{"compound": "monoclinic AgAl", "space_group": "C2/m", "system": "(100) surface plane, 8.2 Å slab", "method": "HSEsol", "remark": "doubtful", "density of states within about 0.2 eV of the Fermi energy [states/eV per atom]": 0.264}
{"compound": "monoclinic Sc₅GeTe₅", "space_group": "C2/m", "system": "(100) surface plane, 18.1 Å slab", "method": "DFT-r2SCAN", "density of states within about 0.2 eV of the Fermi energy [states/eV per atom]": 0.395}
{"compound": "rhombohedral MgSn₂As₂", "space_group": "R3̄m", "method": "rVV10", "density of states within about 0.2 eV of the Fermi energy [states/eV per atom]": 0.258}
{"compound": "orthorhombic La₂Au₄Ag₃", "space_group": "Fmmm", "system": "(001) surface plane, 7.2 Å slab", "method": "DFT-r2SCAN", "remark": "doubtful", "density of states within about 0.2 eV of the Fermi energy [states/eV per atom]": 0.471}